compound  space group  system  method  remark  result
zinc-blende SiGe  -  Hg_Si, an ordered alloy, charge 0, spin 1, about C3v symmetry, nucleus: Ge with 4 Si at 2.40 to 2.41 Å, 3.83 Å from the atom with the most spin, mean of 6 alike  PBEsol on HSE06 geometries  the ground state is unsure  site spin magnetisation (Voronoi-cell integration) 0.030 electrons
H_W in WSi₂(112) (tetragonal, Si-terminated, site depth 5.1 Å)  -  side-of-vacancy site for H, vacancy formation energy included  rev-vdW-DF2  this method missed its lab check on pure metals  substitutional formation energy of H on the W site relative to ½ H₂(g) and bulk W 3.28 eV
reaction Ti(CH3)2(Cp)* → Ti(CH3)(Cp)* + CH3* on Si/Ti-terminated C54-TiSi2(131) (axes a < b < c)  -  -  harmonic transition-state theory on optB88-vdW//rev-vdW-DF2  the same calculation in rev-vdW-DF2 missed its lab check on barriers  log₁₀ of the forward rate constant k_f (s⁻¹) at 200 °C 12.5; log₁₀ of the forward rate constant k_f (s⁻¹) at 300 °C 12.6; log₁₀ of the forward rate constant k_f (s⁻¹) at 400 °C 12.6; log10 of the reverse rate constant in s⁻¹ at 300 °C, per site at unit coverages 8.0
NbN  P6̄m2  vacancy-mediated nickel diffusion, substitutional on the Nb site, paired with a Nb vacancy, chemical potentials limited by the elemental phases or spontaneous vacancy formation, competing compounds neglected  RPBE on r2SCAN geometries  the same calculation in r2SCAN missed its lab check; diffusion in real samples may be far faster  activation energy of diffusion with equilibrium vacancies, Nb-rich 5.07 eV; activation energy of diffusion with equilibrium vacancies, N-rich 3.16 eV
gaseous SnHMe  -  name: hydrido(methyl)tin  binary-encounter-Bethe (BEB) theory on Hartree-Fock orbitals with an ωB97M-V threshold  this method missed its lab check  maximum total EI cross section 8.24 Å²
fluorinated β-phase Ga₂O₃(010) with terminal and bridging F densities of 2.9 and 8.7 per nm²  -  surface Ga atom (bonded to 2 O and 2 F, and to 2 Cl of the adsorbate; 0.9 Å below the adsorbate-free surface's top heavy atom) beside reacted HfCl4 (split into Cl3Hf (on F and Ga) and Cl (on Ga)), 0.73 nm⁻² coverage  r2SCAN ΔSCF on r2SCAN+rVV10 geometries  its lab check passed, but had no case like this; the surface is metastable, as it has a lower form; other products may be lower  Ga 2p3/2 core-level shift with respect to the substrate line 0.78 eV; initial-state part of BE(Ga 2p3/2) − BE(substrate Ga 2p3/2) 0.67 eV; Ga 2p3/2 final-state shift vs. the substrate line 0.11 eV
amorphous In-Ga-Zn oxide (In:Ga:Zn = 1:4:1)  -  O atom (bonded to 3 Ga at 1.85 to 1.91 Å), defect-free, quenched sample 6  r2SCAN  such values missed their lab check; a learned potential made the glass  nuclear quadrupole coupling constant C_Q of ¹⁷O 7.09 MHz; EFG tensor asymmetry 0.12
α-Ga₂O₃ (R-3c) containing 1.3×10²¹ cm⁻³ substitutional F on O sites (2.08% site fraction)  -  periodic charge-neutral doping, pristine r2SCAN lattice constants, SOC not included  LAK on r2SCAN geometries  not checked against measurements  impurity scattering potential for electrons (rms matrix element times cell volume) at q = 0.70 Å⁻¹ and 1.31 eV from the conduction band edge 34 eV Å³
aqueous Si-O scission with HF₂⁻ as the etching species (Si(OH)₂F-OSi(OH)₃ cluster for SiO₂)  -  2 additional explicit water molecules, 1 M etchant, associative mechanism  ωB97M-V/C-PCM//B3LYP-D4  this method missed its lab check  Gibbs free energy of the reactant complex relative to the separated reactants at 25 °C -13.9 kJ mol⁻¹; relative Gibbs energy of TS1 (Si-F formation, 25 °C, separated reactants taken as zero) 18.0 kJ mol⁻¹; free energy of the adduct intermediate relative to the isolated reactants at 25 °C 1.5 kJ mol⁻¹; Gibbs energy of the Si–O cleavage/H-transfer transition state TS2 at 25 °C relative to the reactants at infinite separation 26.5 kJ mol⁻¹; Gibbs free energy of the product complex relative to the separated reactants at 25 °C -18.6 kJ mol⁻¹
wurtzite AlN  -  Ga_Al-V_Al, spin magnetic moments of 1 and 0 μB in charge states -2 and -3, respectively, metastable in charge state -2  HISS  this method missed its lab check  E(2-/3-) - E_VBM 3.36 eV; E_CBM - E(2-/3-) 3.26 eV
gaseous ScEt2(NH2)  -  name: amidodiethylscandium  binary-encounter-Bethe (BEB) theory on G0W0 levels//ωB97X-D3(BJ)  not checked against measurements  total EI cross section (70 eV) 20.2 Å²; total EI cross section (100 eV) 19.4 Å²; total EI cross section (200 eV) 15.2 Å²; total EI cross section (500 eV) 8.84 Å²; total EI cross section (1000 eV) 5.34 Å²
In-Ga-O in the amorphous phase (In:Ga at. ratio 1:1)  -  O atom (of a hydroxyl; neighbours In at 2.18 Å (which has 5 O), In at 2.18 Å (6 O), In at 2.39 Å (6 O); H at 0.976 Å; 0.98 Å from the defect) at interstitial H (charge +1; as a hydroxyl; nearest metals In at 2.5 Å, In at 2.6 Å, In at 2.7 Å, Ga at 2.8 Å and Ga at 2.8 Å)  r2SCAN  such values missed their lab check; a learned potential made the glass; includes a lasting rearrangement of the glass  nuclear quadrupole coupling constant C_Q of ¹⁷O -5.27 MHz; EFG tensor asymmetry 0.56
otherwise H-covered Si(110)  -  band of the Ge-Cl stretch of Cl bonded to Ge (one mode per cell) at the reacting site after the step SiHCl3(g) → SiHCl2* + Cl* (at two bonded surface atoms (bare Ge and bare Ge)), 1.3 nm² cell  r2SCAN+rVV10  not checked against measurements; the product may have lower forms  surface-normal component of the infrared intensity per cell 4.1 km/mol
the gas-phase dissociative ionization e⁻ + WCl5(NMe3) → WCl5 + NMe3⁺ + 2 e⁻  -  -  B2GP-PLYP-D3(BJ)//ωB97X-D3(BJ)  not checked against measurements  thermochemical threshold at 0 K 8.93 eV
In-Zn-O in the amorphous phase (In:Zn at. ratio 2:1)  -  O atom (bonded to 3 In; to 3 In and 1 Zn without the defect; 3.33 Å from the defect) at interstitial H (charge -1; as H on metal; nearest metals Zn at 1.6 Å, Zn at 2.4 Å, In at 2.7 Å, In at 3.3 Å and In at 3.4 Å)  HSE06 on r2SCAN geometries  such values missed their lab check; a learned potential made the glass; usually not the lowest form at this charge; the sign means little, as η is near 1  nuclear quadrupole coupling constant C_Q of ¹⁷O -3.87 MHz
interstitial H near the interface of amorphous Al2O3 on amorphous Si3N4  -  0.5 Å into the amorphous Al2O3 from interface 2, bonded to 1 O at charge +1, bonded to 2 Al at charge -1, Fermi level at the VBM of amorphous Si3N4, against H2 molecules  HISS  one site in one model; its depth differs with its charge; not checked against measurements  E_form(q = +1) -1.40 eV; E_form(q = -1) 3.14 eV